DFT results

Crystal & Symmetry & Theory & Result & measured \\
\hline
K$_2$SnTe$_5$ & I4/mcm & DFT-r2SCAN & volume 42 Å³ per atom & - \\
Ca2H(BH4)3 & P1 & DFT-r2SCAN & volume 11 Å³ per atom & - \\
AcRhO$_3$ & Pnma & DFT-HSE06 & calculated band gap 1.9 eV & - \\
K$_3$Cu$_3$As$_2$ & R$\bar{3}$m & DFT-r2SCAN & volume 24 Å³ per atom & - \\
La$_2$SeS$_2$ & Pnma & DFT-r2SCAN & calculated least direct gap 1.33 eV & - \\
Rb$_3$Fe$_2$Cl$_9$ & P$\bar{3}$m1 & r2SCAN+U & volume 26 Å³ per atom & - \\
CrBr2 & C2/m & r2SCAN+U+rVV10 & formation energy -1.0 eV per atom & formation enthalpy -302.1 kJ/mol (monoclinic, 298 K) \\
KIn(CN$_2$)$_2$ & C2/m & DFT-r2SCAN & density 3.20 g/cm³; energy above competing phases 9 meV/atom; cohesive energy 4.97 eV/atom & - \\